DFT results

CH2CHN on the mixed aluminum/nickel-terminated NiAl (110) surface by rev-vdW-DF2 => net Bader charge of the adsorbate -1.52 e, ΔΦ_ads at an area of 0.94 nm² per adsorbate -0.34 eV, harmonic ν_max of the adsorbate 3013 cm⁻¹